DFT results

According to PBEsol ΔSCF on r2SCAN+rVV10 geometries, a C atom (bonded to 2 F and C, and to O of the surface; one of 2 alike) of intact adsorbed hexafluorobutadiene on bare a-InGaZnO4 (surface coverage 0.86 nm⁻²) (remark: not checked against measurements; one small patch, and a learned potential made the glass; a bond of the surface opens) has a core-level C 1s binding-energy shift (relative to C bonded to 2 F and C in gaseous C4F6) of 0.05 eV. According to r2SCAN on r2SCAN+rVV10 geometries, a surface O atom (bonded to H and 2 Zn; accepting an H bond from O; 0.2 Å above the adsorbate-free surface's top heavy atom) beside the adsorbed product of the step O-H* + GaMe3 → O-GaMe2* + CH4 on hydroxylated wurtzite ZnO(0001), with 5.6 bridging OH per nm² (coverage 0.92 per nm²) (remark: the slab has an unscreened polarization field; the product may have lower forms) has a Bader charge of O (ground state) of -1.29 e and a Bader charge of O (with the core hole, counting its charge) of -0.80 e. According to DFT-r2SCAN, C on Si's site next to Ga on Si's site in alpha-quartz SiO2 (P3221) (charge -1, C1 symmetry, atom: the defect's C, with 4 O as neighbours) has an on-site force constant (stiffest axis, with all other atoms held) of 46.7 eV/Å², an on-site force constant (middle axis, with all other atoms held) of 36.7 eV/Å² and an on-site force constant (softest axis, with all other atoms held) of 32.2 eV/Å². According to DFT-r2SCAN, cubic AuAl2 (gold dialuminide) (Fm-3m, #225) (fluorite lattice, pulled along [100], free to deform laterally and in shear) has a distance between the Al-Al neighbours that the load stretches most (at 12.5% tensile strain) of 3.378 Å and a distance between the Al-Al neighbours that the load stretches most (at 15% tensile strain) of 3.453 Å. At the ωB97M-V//r2SCAN+rVV10 level, an inhibitor layer of chlorotrimethylsilane (bound by SiMe3Cl + H* → SiC3H9* + HCl) on OH-terminated amorphous HfO2 (6.7 OH nm⁻²) (surface cell area 1.19 nm²) (remark: r2SCAN+rVV10 missed its lab check on layers' densities and losses; one patch of a glass that a learned potential made) shows a reaction energy per added molecule (from 0 to 0.8 per nm²) of -0.36 eV, a reaction energy per added molecule (from 0.8 to 1.7 per nm²) of -0.43 eV, a reaction energy per added molecule (from 1.7 to 2.5 per nm²) of -0.07 eV and a reaction energy per added molecule (from 2.5 to 3.3 per nm²) of 0.08 eV. At the r2SCAN + harmonic transition-state theory level, a normal Si–Si bond in the vicinity of the Si(001)-SiO2 interface (model no. 3) (1.6 Å into the Si from interface 1, total charge 0, reaction: Si-Si + H2O → Si-OH + H-Si) (remark: one path at one site in one model; may include a change elsewhere in the stack; only H's modes are counted; no tunnelling; not checked against measurements) shows a kinetic isotope effect on the forward rate, hydrogen over deuterium (at 125 °C) of 4.3, a kinetic isotope effect on the forward rate, hydrogen over deuterium (at 400 °C) of 2.5, a kinetic isotope effect on the reverse rate, hydrogen over deuterium (at 125 °C) of 1.8 and a kinetic isotope effect on the reverse rate, hydrogen over deuterium (at 400 °C) of 1.6. According to DFT-r2SCAN, Mn on Al's site in wurtzite AlN (P63mc) (charge +2, 2 unpaired electrons) has an on-site force constant of Mn (softest direction) of 26.6 eV/Å², an on-site force constant of Mn (intermediate direction) of 31.0 eV/Å² and an on-site force constant of Mn (stiffest direction) of 31.0 eV/Å². According to r2SCAN on r2SCAN+rVV10 geometries, one Xe atom in amorphous organosilica (SiCOH) with a quarter of its siloxane linkages replaced by Si-CH2-Si (represented by Si32C16O48H32) (in the ring of 8 Si, 2 C and 6 O forming one cell's limiting constriction, whose centre lies 1.61 Å from the nearest atom of the undistorted network, shortest contact 2.93 Å for Xe···O) (remark: not checked against measurements; the glass is a bond-switching model) has a barrier to permeation (highest point of the easiest path through the glass, relative to the free gas) of 1.81 eV and a barrier to diffusion (highest point of the easiest path through the glass, relative to the lowest site) of 1.66 eV. According to RPBE on rescaled rev-vdW-DF2 geometries, iodine incorporated at one Al lattice site 4.0 Å beneath the Al3Ti(110) surface (Al-terminated) (remark: the same calculation in rev-vdW-DF2 missed its lab check on pure metals) has a substitution energy (I taken from gaseous HI minus ½ H2, Al returned to solid Al) of 2.84 eV. At the PBE0-D3(BJ)/SMD//B3LYP-D4 level, Si–N bond cleavage in the silicon nitride cluster model Si(OH)3-NH2 by HF with acetic acid in aqueous solution (associative route in 1 M pre-associated etchant with 3 extra explicit solvent waters) (remark: this method missed its lab check; ωB97M-V's Si-N barriers are far below those from measured etch rates) shows a Gibbs energy barrier at 25 °C (largest rise from the reactants or any minimum reached first) of 17.6 kJ/mol and a log10 of the Eyring rate per bond in s⁻¹ (25 °C, 1 mol/L of preassociated etchant) of 9.7. At the HSE06 on r2SCAN geometries level, a Zn atom (bonded to 3 O; to 4 O without the defect; 1.84 Å from the defect) at an O vacancy (charge 0; the missing O was bonded to 1 In, 1 Ga and 2 Zn; nearest metals In at 1.4 Å, Zn at 1.8 Å, Zn at 2.6 Å, Ga at 3.0 Å and Ga at 3.6 Å) in amorphous In-Ga-Zn-O (In:Ga:Zn = 3:1:2) (remark: such values missed their lab check; a learned potential made the glass) shows a quadrupole coupling C_Q of ⁶⁷Zn of 10.5 MHz. At the optB88-vdW//rev-vdW-DF2 level, scission of CH2CHC* into CHCHC* and H* on the (011) face of PtSi terminated by Si (axes b < a < c) (remark: not checked against measurements) shows a reaction energy (each species adsorbed separately) of 0.45 eV. At the PBE0-D3(BJ)//ωB97X-D3(BJ) level, the gas-phase dissociative electron attachment e⁻ + LiMe → Li + CH3⁻ (remark: not checked against measurements) shows a thermochemical threshold energy at 0 K of 1.91 eV. At the RPBE on rescaled rev-vdW-DF2 geometries level, a single substitutional Mg impurity in the surface plane of Ta(110) (remark: the same calculation in rev-vdW-DF2 missed its lab check on pure metals) shows a substitution energy (Mg taken from solid Mg, Ta returned to solid Ta) of -0.06 eV and a segregation energy (from the like site 4.6 Å deep, negative if this site is favored) of -1.08 eV. According to r2SCAN+rVV10, the reaction C4H11OSi* + H2O → SiMe3(OMe) + OH* at a full inhibitor layer of methoxytrimethylsilane (bound by SiMe3(OMe) → SiC4H11O* + ½ H2; 2.5 per nm²) on clean Ru(0001) surface (surface cell area 1.57 nm²) (remark: this method missed its lab check on layers' densities and losses; some of the layer's molecules broke further as it was packed) has a transition-state energy (relative to the separated reactants) of 0.42 eV, a reaction energy (from the separated reactants to the adsorbed products) of -0.38 eV, a reaction energy (from the separated reactants to the separated products) of 0.53 eV, a reaction energy (from the separated reactants to the separated products, with the surface annealed) of 0.39 eV and a desorption energy of the gaseous product of 0.91 eV. According to TASK on r2SCAN geometries, Si3Ge (P-4m2) with a substitutional Bi concentration of 7.5×10²⁰/cm³ (6.25% of Ge lattice sites) (non-SOC calculation, ordered alloy host at its undoped r2SCAN lattice constants, periodic neutral impurity array) (remark: the same calculation in HSE06 missed its lab check) has an optical effective mass (undoped host with as many electrons in rigid bands) of 0.433 m_e and a unscreened plasma energy (undoped host with as many electrons in rigid bands) of 1.55 eV.